Computed values

Within r2SCAN, an O atom (bonded to 1 In and 2 Ga at 1.85 to 2.18 Å) in a-InGaZnO$_4$ (low density, 5.24 g/cc) (quenched sample no. 3, free of defects) (remark: such values missed their lab check; a learned potential made the glass) is found to have an electric quadrupole coupling constant C_Q of the O-17 nucleus of 4.33 MHz and a quadrupolar asymmetry parameter η$_Q$ of 0.39.